Calculated properties

(110) Fr2RbLuF6 surface [Fm-3m], d_slab = 13.6 Å / PET-MAD-S 1.6 (machine-learned potential) / surface energy 0.29 J/m²
(001) ScTiNi surface [Pnma], d_slab = 7.3 Å / HSE06 (remark: doubtful: it includes the strain energy of another functional's geometry) / surface energy 1.97 J/m²
(001) Mg2SiO4 surface [Fddd], d_slab = 8.1 Å / r2SCAN / surface energy 1.28 J/m²
(001) Mn4GeS8 surface [F-43m], d_slab = 13.9 Å / PBEsol / surface energy 0.30 J/m²
Ca2CdSb2 [Pnma], (100) surface, 10.7 Å film / r2SCAN / surface energy 0.44 J/m²
(11-20) HfZr2SiC4 surface [P3m1], d_slab = 6.9 Å / vdW-DF2 (remark: doubtful: it includes the strain energy of another functional's geometry) / surface energy 1.35 J/m²
(110) Ti2MoMn3 surface [P4/mmm], d_slab = 4.2 Å / PBEsol / surface energy 2.81 J/m²
(10-11) AlP3 surface [R-3m], d_slab = 10.2 Å / LDA (remark: doubtful: it includes the strain energy of another functional's geometry) / surface energy 0.66 J/m²
(010) K2AuAgO4 surface [Amm2], d_slab = 8.6 Å / HSEsol (remark: doubtful: it includes the strain energy of another functional's geometry) / surface energy 0.20 J/m²
(100) AlTiTaO6 surface [P42nm], d_slab = 4.6 Å / PBEsol / surface energy 1.06 J/m²
Y5PtTe4 [I4/mmm], (110) surface, 6.0 Å film / BEEF-vdW (remark: doubtful: it includes the strain energy of another functional's geometry) / surface energy 0.46 J/m²
(001) Sr5Ca2 surface [C2/c], d_slab = 10.6 Å / PET-OMAD-S (machine-learned potential) / surface energy 0.42 J/m²
(110) ScZrRuCo surface [F-43m], d_slab = 4.5 Å / r2SCAN / surface energy 1.94 J/m²
(001) HfTiN surface [C2/m], d_slab = 14.5 Å / HSE06 (remark: doubtful: it includes the strain energy of another functional's geometry) / surface energy 1.92 J/m²
Ca2RhF8 [C2/m], (100) surface, 9.0 Å film / HSE06 / surface energy 0.45 J/m²
HfMn6Sn6 [P6/mmm], (10-11) surface, 4.1 Å film / r2SCAN (remark: doubtful) / surface energy 0.88 J/m²
(100) Na5InO4 surface [Pmmn], d_slab = 11.0 Å / PBEsol / surface energy 0.84 J/m²
(110) TiVFeCo surface [F-43m], d_slab = 4.1 Å / SevenNet-0 (machine-learned potential) / surface energy 1.82 J/m²
Mg3Y3Au2Cu [P-62m], (10-10) surface, 6.5 Å film / PET-OMAD-S (machine-learned potential) / surface energy 1.18 J/m²
(110) Hf5CN4 surface [C2/m], d_slab = 9.1 Å / r2SCAN / surface energy 2.79 J/m²
(100) SrIrGe3 surface [I4mm], d_slab = 8.9 Å / HSE06 (remark: doubtful: it includes the strain energy of another functional's geometry) / surface energy 0.95 J/m²
Pt5Ni [Cmmm], (010) surface, 5.8 Å film / SevenNet-0 (machine-learned potential) / surface energy 1.81 J/m²
(100) CsNa2H3 surface [Immm], d_slab = 8.2 Å / HSEsol (remark: doubtful: it includes the strain energy of another functional's geometry) / surface energy 0.29 J/m²
(11-20) Ag2Cu4Al surface [R3m], d_slab = 5.5 Å / optB88-vdW (remark: doubtful: it includes the strain energy of another functional's geometry) / surface energy 1.44 J/m²